DFT results

Q: What does DFT (r2SCAN) give for VHfCuO5 in C2/m, #12?
A: The density is 5.57 g/cc, the formation energy with respect to competing phases is 69 meV per atom and the atomisation energy per atom is 6.20 eV atom⁻¹.

Task: estimate the DFT (r2SCAN) result for ReMg6O8 in Fm-3m, #225.
Answer: bulk modulus 143 GPa

Q: What does DFT (r2SCAN) give for MnNaC in P4/nmm, #129?
A: The bulk modulus is 75 GPa.

Q: What does DFT (LDA) give for Re4Os5B in P-6m2?
A: The bulk modulus is 427 GPa.

Q: What does r²SCAN+rVV10 give for Mn2MgTe3 in I4/mmm, #139?
A: The magnetization M is 0.00 μB per atom.

Q: What does r²SCAN+U give for CuNiHfO4 in P4122?
A: The magnetization M is 0.00 μB per atom.

Task: estimate the r²SCAN+rVV10 result for TiMgBaTe4 in I-4, #82.
Answer: bulk modulus 23 GPa

Task: estimate the r²SCAN+rVV10 result for YMnAsTe in Pmmn.
Answer: magnetization M 0.00 μB per atom